First-principles data

1. H loss from cyclo[C(CH2CH3)CH2CH2CH2CH]* to the surface, giving cyclo[C(CH2CH3)CH2CH2CHCH]* + H*, on Ir(111): rev-vdW-DF2 (remark: this method missed its lab check) activation energy from the adsorbed reactant 0.42 eV, saddle-point energy with respect to the gaseous reactant -1.07 eV
2. the reaction HCN* → CH* + N* on Si-terminated CoSi2(111): rev-vdW-DF2 (remark: this method missed its lab check) activation energy from the adsorbed reactant 2.03 eV, saddle-point energy with respect to the gaseous reactant 0.67 eV
3. reaction Ta((CH3)3CNH)N* → TaN* + (CH3)3CNH* on N-terminated ε-TaN(10-11): rev-vdW-DF2 (remark: this method missed its lab check; an earlier saddle may be higher) activation energy from the adsorbed reactant 0.87 eV
4. surface reaction CH3N(CH)CH_ads → CH3NCH_ads + CH_ads over Mo(110): rev-vdW-DF2 (remark: this method missed its lab check) activation energy from the adsorbed reactant 0.66 eV
5. *CH3C(CH2)N → *CH2C(CH2)N + *H on theta-CuAl2(001) (Al-terminated): r2SCAN+rVV10//rev-vdW-DF2 (remark: the same calculation in rev-vdW-DF2 missed its lab check; the surface itself rearranges) activation energy from the adsorbed reactant 1.37 eV
6. scission of SiF2CH3* into SiFCH3* and F* on the (011) face of IrSi terminated by Si (axes b < a < c): optB88-vdW//rev-vdW-DF2 (remark: the same calculation in rev-vdW-DF2 missed its lab check) activation energy from the adsorbed reactant 0.07 eV
7. the reaction CH3NH2* → CH3* + NH2* on Si-terminated tetragonal MoSi2(112): r2SCAN+rVV10//rev-vdW-DF2 (remark: the same calculation in rev-vdW-DF2 missed its lab check) activation energy from the adsorbed reactant 1.82 eV, saddle-point energy with respect to the gaseous reactant 0.42 eV
8. loss of chlorine from SiClN(C(CH3)(NCH3))(CH3)* to form SiN(C(CH3)(NCH3))(CH3)* and Cl* on the Si-terminated (111) facet of NiSi2: optB88-vdW//rev-vdW-DF2 (remark: the same calculation in rev-vdW-DF2 missed its lab check) activation energy from the adsorbed reactant 0.57 eV